## YZrGa in P63/mmc
r²SCAN results
net moment: 0.6 μB per atom